First-principles data

When chalcopyrite AgGaTe2 (temperature: 600, bands: hse06, carriers: electrons, doping: 19) is calculated with strained cells' levels (r2SCAN, without spin-orbit coupling), the deformation potential constant E_1 for electrons is 6.5 eV.